At the PBEsol ΔSCF on r2SCAN+rVV10 geometries level, a W atom (in F6W; bonded to 6 F, and to O of the surface) of reacted WF6 (split into F5W (on O and Zn) and F (on Zn)) on wurtzite ZnO(10-10) bearing 11.9 F per nm² after fluorination (θ = 0.75 nm⁻²) (remark: not checked against measurements; the surface is metastable, as it has a lower form; other products may be lower; less sure, as electrons probably drifted into a level that the hole pulls down; less sure for a transition metal in a compound) shows a core-level W 4f7/2 binding-energy shift (relative to W bonded to 6 F in gaseous WF6) of -2.02 eV.

At the r2SCAN ΔSCF on r2SCAN+rVV10 geometries level, a W atom (in F4W; bonded to 4 F, and to Ta of the surface) of reacted WF6 (split into F4W (on Ta) and 2 × F (on Ta)) on pristine Ta(110) (θ = 0.81 nm⁻²) (remark: not checked against measurements; other products may be lower; less sure for a transition metal in a compound) shows a core-level W 4f7/2 binding-energy shift (relative to W bonded to 6 F in gaseous WF6, after adding the adsorbate-free surface's work function) of -8.61 eV, an initial-state part of the W 4f7/2 shift (relative to W bonded to 6 F in gaseous WF6, after adding the adsorbate-free surface's work function) of -4.17 eV and a final-state (screening) part of the W 4f7/2 shift (relative to W bonded to 6 F in gaseous WF6, after adding the adsorbate-free surface's work function) of -4.44 eV.

According to PBEsol ΔSCF on r2SCAN+rVV10 geometries, a W atom (in a molecule with no bond to the surface; bonded to 4 N) of intact adsorbed W(NtBu)2(NMe2)2 on α-cristobalite SiO2(101) with 4.9 single silanols per nm² (coverage 0.61 per nm²) (remark: not checked against measurements; less sure for a transition metal in a compound) has a core-level W 4f7/2 binding-energy shift (relative to W bonded to 4 N in gaseous W(NtBu)2(NMe2)2) of 0.59 eV.

According to HSE06 ΔSCF on r2SCAN+rVV10 geometries, a W atom (in F5W; bonded to 5 F, and to O of the surface) of the adsorbed product of the step O-H* + WF6 → O-WF5* + HF on rutile SnO2(110) hydroxylated to 4.7 terminal OH and 4.7 bridging OH per nm² (θ = 0.78 nm⁻²) (remark: not checked against measurements; the product may have lower forms; less sure, as electrons probably drifted into a level that the hole pulls down; less sure for a transition metal in a compound) has a core-level W 4f7/2 binding-energy shift (relative to W bonded to 6 F in gaseous WF6) of -3.28 eV.